DFT results

When the Rh vacancy on Rh-terminated Pnma Rh2Si(100) (most stable bulk-truncated termination) is calculated with RPBE (remark: the same calculation in r2SCAN missed its lab check on pure metals' adatoms; a lower path may exist; a lower form of the defect may exist), the activation energy for migration across [010] is 2.03 eV and the E_a of diffusion ⊥ [010], formation energy included, stoichiometric crystal at 300 °C is 2.34 eV.
We ran HSE06 hybrid DFT on Cu migration by the interstitial mechanism in HfO2 in Pca21 (path: the lowest for long-range travel along one line, charge +1) (remark: not checked against measurements) and found that its E_m is 1.19 eV, its activation volume for migration (positive when the barrier increases with pressure) is 3.4 Å³, its strain derivative of the migration barrier for biaxial strain in the (001) plane (tensile positive) is -88 meV/% and its strain derivative of the migration barrier for uniaxial stress along [100] (tensile strain positive) is -70 meV/%.